{"compound": "H_i near the a-HfO2/a-SiO2 interface", "system": "1.8 Å into the amorphous HfO2 from interface 1, bonded to 1 O at charge +1, bonded to 2 Hf at charge -1, Fermi level at the VBM of amorphous HfO2, against H2 molecules", "method": "HSE06 hybrid DFT", "remark": "one site in one model; the H stays a proton, with its electrons on the stack's own atoms; not converged with the cell's size; not checked against measurements", "formation energy, charge state 0 [eV]": 1.69}
{"compound": "Ge substituting for Si near the a-SiO2/a-InGaZnO4 interface", "system": "0.2 Å into the amorphous SiO2 from interface 2, at a site bonded to 4 O, Fermi level at the VBM of amorphous InGaZnO4, against Ge and Si", "method": "HSE06 hybrid DFT", "remark": "one site in one model; not checked against measurements", "formation energy, charge state 0 [eV]": 3.54}
{"compound": "CH2OH adsorbed on Ru(10-15) precovered with 1.2 dmbd per nm²", "system": "1.69 nm² cell, dmbd: 2,3-dimethylbutadiene", "method": "r²SCAN+rVV10//rev-vdW-DF2", "remark": "the same calculation in rev-vdW-DF2 missed its lab check on clean surfaces", "formation energy E_f with respect to gaseous CH4, H2O and H2 [eV]": 0.34}
{"compound": "oxygen vacancy in amorphous mixed Sn–Zn oxide, metal ratio Sn:Zn = 1:1", "system": "mean over 13 sites with 2 Sn + 1 Zn around the O site, Fermi level at the conduction band minimum, against ½O2", "method": "HSE06 hybrid DFT", "remark": "a learned potential made the glass; not checked against measurements; some of its traps are shallow in r2SCAN, and may ionise in a larger cell", "formation energy of the defect in the 0 charge state [eV]": 3.06}
{"compound": "F_i near the a-Al2O3/a-InGaZn4O7 interface", "system": "5.3 Å into the amorphous Al2O3 from interface 1, bonded to 2 Al at charge +1, bonded to 1 Al at charge -1, Fermi level at the VBM of amorphous InGaZn4O7, against F2 molecules", "method": "r2SCAN meta-GGA", "remark": "one site in one model; its depth differs with its charge; not checked against measurements", "formation energy, charge state -1 [eV]": -0.81}
{"compound": "HCOO on (211)-oriented iridium with a preadsorbed MeCp density of 1.6 × 10¹⁴ cm⁻²", "system": "1.82 nm² cell", "method": "RPBE//rev-vdW-DF2", "remark": "the same calculation in rev-vdW-DF2 missed its lab check on clean surfaces", "formation energy E_f with respect to gaseous H2O, CH4 and H2 [eV]": 1.26}
{"compound": "Ga-site vacancy close to the interface of Si3N4 on the polar Al0.25Ga0.75N faces", "system": "3.2 Å into the Al0.25Ga0.75N from interface 1, the metal face, (0001), of Al0.25Ga0.75N against Si3N4, at a site bonded to 4 N, Fermi level at the VBM of Al0.25Ga0.75N, against α-Ga", "method": "HSE06 hybrid DFT", "remark": "one site in one model; the defect moves or rebonds away from this site; includes a wider rearrangement of the stack; a hybrid's energy for a metal is a doubtful reference; not checked against measurements", "formation energy, charge state +2 [eV]": 5.55}
{"compound": "self-trapped holes (a peroxide at charge +2) in amorphous Ga-Zn oxide (Ga:Zn = 1:2)", "system": "mean over sites at the top of the valence band, Fermi level at the conduction band minimum, against the perfect film", "method": "HISS", "remark": "a learned potential made the glass; not checked against measurements, and a related check on crystals missed", "formation energy of the defect in the +2 charge state [eV]": 5.16}
{"compound": "CH3CHI adsorbed on Rh(111) precovered with 5.0 I per nm²", "system": "1.01 nm² cell", "method": "RPBE//rev-vdW-DF2", "remark": "the same calculation in rev-vdW-DF2 missed its lab check on clean surfaces", "formation energy E_f with respect to gaseous CH4, HI and H2 [eV]": 3.09}
{"compound": "Cu(CF3C(O)CC(CF3)O)(cod) adsorbed on Al/Cu-terminated θ-CuAl2(101)", "system": "cod: 1,5-cyclooctadiene", "method": "optB88-vdW//rev-vdW-DF2", "remark": "the same calculation in rev-vdW-DF2 missed its lab check; some starts fell apart, so it may be short-lived", "ΔEf (vs. Cu(s), CH4(g), H2O(g), HF(g), H2(g)) [eV]": 15.88}
{"compound": "interstitial O near the interface of amorphous Al2O3 on amorphous SiO2", "system": "0.5 Å into the amorphous Al2O3 from interface 2, bonded to 1 O + 1 Si at charge +1, bonded to 1 Al + 1 Si at charge -2, Fermi level at the VBM of amorphous Al2O3, against O2 molecules", "method": "HSE06 hybrid DFT", "remark": "one site in one model; not checked against measurements", "formation energy, charge state 0 [eV]": 1.22}
{"compound": "atomic C adsorbed on Si/Ti-terminated Ti5Si3(0001)", "method": "RPBE//rev-vdW-DF2", "remark": "the same calculation in rev-vdW-DF2 missed its lab check; the program warned about an electronic state; an adsorbed atom has sunk below the surface", "E_f (vs. CH4(g), H2(g)) [eV]": -0.78}
{"compound": "Hf(NH2)F adsorbed on Hf/N-terminated HfN(100)", "method": "rev-vdW-DF2", "remark": "this method missed its lab check", "formation energy relative to Hf(s), HF(g), NH3(g) and H2(g) [eV]": -3.31}
{"compound": "CHOH(ads) on Br-precovered Mo(321) with an Br areal density of 6.3 × 10^14 cm⁻²", "system": "1.11 nm² cell", "method": "RPBE//rev-vdW-DF2", "remark": "the same calculation in rev-vdW-DF2 missed its lab check on clean surfaces", "formation energy E_f with respect to gaseous CH4, H2O and H2 [eV]": 2.30, "change in adsorption energy relative to the clean surface (positive = weaker binding) [eV]": 0.56}
{"compound": "vacant Ga site near the interface of pseudomorphic Al0.5Ga0.5N on GaN(0001)", "system": "1.6 Å into the Al0.5Ga0.5N from interface 1, the Ga face, (0001), of GaN against Al0.5Ga0.5N, at a site bonded to 4 N, Fermi level at the VBM of GaN, against α-Ga", "method": "HSE06 hybrid DFT", "remark": "one site in one model; a hybrid's energy for a metal is a doubtful reference; not checked against measurements", "formation energy, charge state 0 [eV]": 7.77, "formation energy, charge state -1 [eV]": 9.13, "formation energy, charge state -2 [eV]": 10.87, "formation energy, charge state -3 [eV]": 13.03}
{"compound": "interstitial H near the interface of Si2N2O on Si(001)", "system": "0.8 Å into the amorphous Si2N2O from interface 1, bonded to 1 Si at charge +1, bonded to 1 Si at charge -1, Fermi level at the VBM of Si, against H2 molecules", "method": "r2SCAN meta-GGA", "remark": "one site in one model; includes a wider rearrangement of the stack; not checked against measurements", "formation energy, charge state +1 [eV]": -0.12, "formation energy, charge state 0 [eV]": 0.28}
{"compound": "interstitial O in the HfO2/Ge(001) interface region", "system": "0.5 Å into the Ge from interface 1, the upper (001) face of Ge against HfO2, bonded to 2 Ge at charge +2, bonded to 1 Ge + 1 Hf at charge -2, Fermi level at the VBM of Ge, against O2 molecules", "method": "HSE06 hybrid DFT", "remark": "one site in one model; includes a wider rearrangement of the stack; not checked against measurements", "formation energy, charge state +2 [eV]": -3.74}
{"compound": "atomic H adsorbed on Al-terminated Al3Ti(110) precovered with 17.1 Al per nm²", "system": "1.4 nm² cell", "method": "optB88-vdW//rev-vdW-DF2", "remark": "the same calculation in rev-vdW-DF2 missed its lab check on clean surfaces", "formation energy referenced to gas-phase H2 [eV]": 0.05, "change in adsorption energy relative to the clean surface (positive = weaker binding) [eV]": 0.19}
{"compound": "Al on Si's site near the interface of SiO2 on Si(001) (model 3)", "system": "1.6 Å into the amorphous SiO2 from interface 2, at a site bonded to 4 O, Fermi level at the VBM of Si, against fcc Al and Si", "method": "HSE06 hybrid DFT", "remark": "one site in one model; a hybrid's energy for a metal is a doubtful reference; not checked against measurements", "formation energy, charge state -1 [eV]": 0.29}
{"compound": "H at an interstitial site in amorphous In-Si oxide (In:Si = 5:1 at. ratio)", "system": "mean over sites, Fermi level at the conduction band minimum, against ½H2", "method": "HSE06 (relaxed in HSE06)", "remark": "a learned potential made the glass; not checked against measurements", "formation energy of the defect in the +1 charge state [eV]": -0.96, "formation energy in charge state -1 (hydride configurations only for charge -1) [eV]": 1.15}
{"compound": "interstitial H in the Si4O5N2/Si(001) interface region", "system": "0.0 Å into the amorphous Si4O5N2 from interface 1, bonded to 1 Si at charge +1, bonded to 1 Si at charge -1, Fermi level at the VBM of Si, against H2 molecules", "method": "HSE06 hybrid DFT", "remark": "one site in one model; includes a wider rearrangement of the stack; not checked against measurements", "formation energy, charge state +1 [eV]": -0.15}
{"compound": "O interstitial in amorphous InGaZnO4 (cooling rate 270 K/ps)", "system": "at a site where it rests at charge 0 as a peroxide ion, with O bonded to Zn at 2.00 Å, In at 2.09 Å, and O bonded to In at 2.12 Å, Zn at 2.27 Å, Zn at 2.32 Å, Fermi level at the conduction band minimum, against ½O2", "method": "HISS", "remark": "a learned potential made the glass; not checked against measurements, and a related check on crystals missed; one site in one model; includes a lasting rearrangement of the glass", "formation energy of the defect in the -2 charge state [eV]": -2.62}
{"compound": "H_i near the a-ZrO2/a-Al2O3 interface", "system": "1.4 Å into the amorphous Al2O3 from interface 2, bonded to 1 O at charge +1, bonded to 1 Zr at charge -1, Fermi level at the VBM of amorphous ZrO2, against H2 molecules", "method": "HSE06 hybrid DFT", "remark": "one site in one model; includes a wider rearrangement of the stack; its depth differs with its charge; not checked against measurements", "formation energy, charge state +1 [eV]": -3.53}
{"compound": "atomic H adsorbed on Si-terminated NbSi2(10-12) precovered with 9.8 Si per nm²", "system": "1.53 nm² cell", "method": "rev-vdW-DF2", "remark": "this method missed its lab check on clean surfaces", "formation energy referenced to gas-phase H2 [eV]": -0.46, "change in adsorption energy relative to the clean surface (positive = weaker binding) [eV]": -0.01}